DFT results

| crystal | system | method | distance from the Pt atom to its nearest neighbour, S (charge +1) [Å] | displacement of the Pt atom from the lattice site (charge +1) [Å] | distance from the Pt atom to its nearest neighbour, S (charge 0) [Å] | displacement of the Pt atom from the lattice site (charge 0) [Å] | distance from the Pt atom to its nearest neighbour, S (charge -1) [Å] | displacement of the Pt atom from the lattice site (charge -1) [Å] |
|---|---|---|---|---|---|---|---|---|
| hexagonal cadmium sulfide | point defect Pt_Cd | DD-RSH-CAM | 2.37 | 0.01 | 2.39 | 0.30 | 2.30 | 0.84 |